Simulation summary

DFT (r2SCAN) run on cubic Ta [Im-3m], sheared along [-1-11] on (123), cell otherwise free to relax finished: stiffness of the softest long-wavelength acoustic mode at a shear strain of 10.5% = 27.8 GPa, stiffness of the softest long-wavelength acoustic mode at a shear strain of 14% = 16.6 GPa
DFT (r2SCAN) run on near-interface V_C at the polar faces of 4H-SiC under nitrided SiO2, 5.8 Å into the 4H-SiC from interface 2, the C face, (000-1), of 4H-SiC against nitrided SiO2, at a site bonded to 4 Si, Fermi level at the VBM of 4H-SiC, against graphite (remark: one site in one model; not checked against measurements) finished: ΔE_f, charge state +2 = 2.39 eV, ΔE_f, charge state +1 = 3.52 eV, ΔE_f, charge state 0 = 4.90 eV, ΔE_f, charge state -1 = 7.21 eV, ΔE_f, charge state -2 = 9.57 eV
r²SCAN on HSE06 geometries run on β-Si3N4, magnesium–phosphorus defect pair (Mg_Si–P_Si), charge 0, spin 1/2, about C1 symmetry, nucleus: Mg with 4 N at 1.92 to 2.00 Å, part of the defect, 2.0 Å from the atom with the most spin (remark: the sign means little, as η is near 1) finished: ²⁵Mg NQCC = -7.63 MHz
DFT (r2SCAN) run on Pt at the Σ3 (111)[1-10] symmetric tilt grain boundary in bcc Mo, most stable interstitial site, one solute atom per 0.69 nm² (remark: this method missed its lab check) finished: segregation energy from substitutional solution in bulk molybdenum (negative when the solute is bound) = -0.21 eV
RPBE run on Pd4 cluster on Ir(111), most stable structure located, not reacted with the substrate (remark: the same calculation in r2SCAN+rVV10 missed its lab check; this method wrongly makes the bulk metal magnetic) finished: formation energy per atom relative to the bulk metal = 0.03 eV
HSE06//r²SCAN+rVV10 run on α-Al2O3(0001) following HF adsorption on the bare surface to θ = 2.9 nm⁻², removal of one surface atom as AlF3(g), 1.37 nm^2 surface supercell (remark: not checked against measurements; an upper bound) finished: lowest removal energy found among the sites, with any ligands supplied by the surface = 6.23 eV
DFT (r2SCAN) run on cubic Au [Fm-3m], copper diffusing by the vacancy mechanism, on the Au sublattice, in a pair with one Au vacancy (remark: not checked against measurements) finished: E_m (3D) = 0.51 eV, maximum saddle-point energy of the dopant-moving jumps, with the lowest dopant–vacancy pair as zero = 0.51 eV, binding energy of the solute–vacancy pair (positive values mean binding) = 0.01 eV
r²SCAN on HSE06 geometries run on monoclinic HfO2, barium–fluorine defect pair (Ba_Hf–F_i), charge 0, spin 1/2, about C1 symmetry, nucleus: Hf with 7 O at 2.05 to 2.19 Å, 2.08 Å from the atom with the most spin (remark: a lower, rearranged state exists) finished: net spin within the atom's Voronoi cell = -0.018 electrons